{"formula": "otherwise H-covered Ge(110)", "case": "reaction SiH2Br2(g) → SiH2Br* + Br* (dissociative adsorption) at two bonded surface atoms (bare Ge and bare Ge), 1.36 nm² cell", "xc": "r2SCAN+rVV10", "TS distance between the Si and Ge atoms that become bonded [angstrom]": 2.74, "TS distance between the Br and Ge atoms that become bonded [angstrom]": 2.59, "TS bond length of the Si–Br bond that is cleaved [angstrom]": 2.43, "lower-bound estimate of the transition structure's imaginary frequency [cm⁻¹]": 66}